First-principles data

Task: estimate the DFT-r2SCAN result for CuPt3 [P63/mmc].
Answer: calculated bandgap 0.00 eV

Task: estimate the SCAN result for Al3In2P5 [I-4m2] (external pressure of 1 GPa).
Answer: calculated bandgap 1.66 eV

Q: What does DFT-r2SCAN give for Sc2SnO2 [I4/mmm]?
A: The calculated bandgap is 0.00 eV.

Task: estimate the DFT-HSE06 result for NaH3N3C3O3Cl [R3m] (-2.25% isotropic strain within the (0001) plane).
Answer: calculated bandgap 6.58 eV

Q: What does HLE17 give for ZnMg7Ge4 [P-43m]?
A: The calculated bandgap is 0.00 eV.

Task: estimate the r2SCAN+D3(BJ)-ATM result for Ba3SiSe2S2O [Cm].
Answer: calculated bandgap 3.08 eV

Q: What does DFT-PBEsol give for double perovskite TaLa2NaO6?
A: The calculated bandgap is 4.01 eV.

Q: What does PBEsol+DMFT give for VTa2 [P4/nmm]?
A: The calculated bandgap is 0.00 eV.